{"compound": "Nb2Ni", "space_group": "Cmmm, no. 65", "system": "ordered, space group Cmmm", "method": "optB86b-vdW", "remark": "doubtful: it includes the strain energy of another functional's geometry", "energy relative to the Fmmm ordering [meV atom⁻¹]": 91.32}
{"compound": "Cs2Ca2H2Cl3F", "space_group": "C2/m, no. 12", "method": "TM", "remark": "doubtful: it includes the strain energy of another functional's geometry", "energy relative to the Fmmm ordering [meV atom⁻¹]": -0.480}